DFT results

Task: estimate the hybrid DFT (HSE06) result for the Ga-Mo pair (Ga_In–Mo_In) in cubic In₂O₃ (charge +1, spin 1, on the In site with 6 O at a mean 2.18 Å and the In site with 6 O at a mean 2.19 Å, about C1 symmetry, nucleus: In with 6 O at 2.16 to 2.27 Å, 3.38 Å from the atom with the most spin).
Answer: quadrupolar coupling constant C_Q of ¹¹⁵In 180 MHz, η_Q 0.24, spin-up minus spin-down electron count in the atom's Voronoi cell 0.010 electrons, s-projected spin magnetization within the atom's PAW sphere 0.008 electrons, PAW-sphere p spin population of the atom 0.003 electrons and integrated d spin density inside the atomic PAW sphere 0.001 electrons